Computed values

Calculations on a neutral V-on-Hf antisite in HfV3Ga2N2 (space group P3m1) (32-atom cell, from the pure elements) with PET-OMat-S (machine-learned potential) yield a formation energy of 0.56 eV. Calculations on the neutral Te vacancy (VTe) (next to 3 Ag and 3 Sb) in AgSbTe2 (space group P-3m1, no. 164) (relative to the pure elements, supercell of 36 atoms) with optB88-vdW (remark: doubtful: it includes the strain energy of another functional's geometry) yield a formation energy of 0.26 eV.